amorphous-phase InGaZnO₄, O atom (bonded to 2 In and 2 Zn; 2.73 Å from the defect) at interstitial H (charge -1; as H on metal; nearest metals Zn at 1.7 Å, Zn at 1.7 Å, Ga at 2.2 Å, In at 2.8 Å and In at 3.0 Å)
functional: LAK on r2SCAN geometries
remark: such values missed their lab check; a learned potential made the glass; usually not the lowest form at this charge; the sign means little, as η is near 1
¹⁷O quadrupolar coupling constant C_Q: 2.50 MHz